Computed values

We ran HSE06 hybrid DFT on tetragonal TlCu(CN)2 (#123) and found that its net magnetic moment is 0.00 μB per atom.
When monoclinic C2N2S2 (#5) is calculated with r²SCAN+D4, the density is 1.60 g/cm³ and the energy above competing phases is 576 meV/atom.
When cubic K2MnIrO6 (#225) is calculated with r2SCAN meta-GGA, the net magnetic moment is 0.05 μB per atom.
When Cs4Hf5O12 (P-3m1) is calculated with r²SCANh, the formation energy is -3.10 eV per atom.
We ran r2SCAN meta-GGA on tetragonal Sc4OsSnBi2 (#123) and found that its volume is 22.6 Å³ per atom.
We ran the Bethe-Salpeter equation (on r²SCAN's bands) on monoclinic AcSn2Br7 (#4) (gap: HSE06) and found that its binding energy of the lowest singlet exciton by the Bethe-Salpeter equation is 0.508 eV, its height of the first bright exciton above the lowest singlet is 0.000 meV, its separation of the lowest singlet from the first that isn't dark is 0.000 meV, its total oscillator strength of the first bright exciton is 0.35 per nm³, its best-polarised oscillator strength of the first bright exciton is 1.0 per nm³ and its height of the lowest singlet exciton above the lowest triplet is 378.4 meV.
When orthorhombic ThSe2S (#62) is calculated with HSE06 hybrid DFT, the calculated least direct gap is 2.37 eV.
We ran GGA-PBE on tetragonal BaTi2Sb2 (#139) and found that its density is 5.74 g/cm³, its energy above competing phases is 93 meV/atom, its cohesive energy is 4.18 eV/atom and its states at Fermi level is 1.17 per eV per atom.
When CaSn(BO3)2 (P-31c) is calculated with DD-r²SCANH with spin-orbit coupling, the excess of the least direct gap over the band gap by DD-r2SCANH is 0.34 eV.
We ran r²SCAN+U+rVV10 on orthorhombic VBr2Cl (#70) and found that its largest atomic moment is 1.81 μB, its magnetisation is 0.00 T and its lead of parallel spins over the best other order is -2 meV per magnetic atom.
We ran r2SCAN meta-GGA on orthorhombic TlFe4Te5 (#25) and found that its volume is 25.6 Å³ per atom.
When hexagonal Hf6CoGa2 (#189) is calculated with r2SCAN meta-GGA, the bulk modulus is 127 GPa.
We ran r²SCAN+rVV10 on NaMnO3 (P1) and found that its density is 3.58 g/cm³ and its cohesive energy is 4.37 eV/atom.
When monoclinic AuGaSe2 (#9) is calculated with r²SCAN+rVV10, the density is 7.41 g/cm³, the energy above competing phases is 43 meV/atom and the cohesive energy is 3.47 eV/atom.
We ran GGA-PBEsol on zinc-blende ZnS and found that its formation energy is -0.82 eV per atom. In experiments on it, the formation enthalpy is -202.9 kJ/mol (sphalerite, 298 K).
We ran r2SCAN meta-GGA on Sr12Ni2Sn3 (I4/mmm) and found that its largest atomic moment is 0.22 μB, its magnetisation is 0.01 T, its size of the spin polarisation at Fermi level is 21 % and its lead of parallel spins over the best other order is 0.0 meV per magnetic atom.
We ran r²SCAN+rVV10 with independent particles and G0W0's gap, at long wavelengths on orthorhombic CdSnSeBr2 (#63) (gap: G0W0, wavelength: 589, thickness: 500) and found that its long-wave refractive index by independent particles is 2.40 and its long-wave birefringence by independent particles is 0.078.
When tetragonal MgAl2S4 (#82) is calculated with r2SCAN meta-GGA, the electronic permittivity by r2SCAN is 4.17.
We ran r²SCAN+rVV10 on monoclinic ReF4 (#13) and found that its calculated band gap is 2.22 eV.
We ran r2SCAN meta-GGA on tetragonal NaRh2As2 (#139) and found that its formation energy is -0.62 eV per atom.
We ran r²SCAN+rVV10 on GdAsO4 (Cmcm) and found that its shear modulus is 46 GPa and its Young's modulus is 122 GPa.
When orthorhombic FeAlMoO4 (#74) is calculated with r²SCAN+U, the net magnetic moment is 0.00 μB per atom.
When tetragonal MgOs2Si2 (#139) is calculated with GGA-PBE, the net magnetic moment is 0.00 μB per atom.
We ran r²SCAN+D4 on SiHF3 (P21/c) and found that its volume is 14.2 Å³ per atom.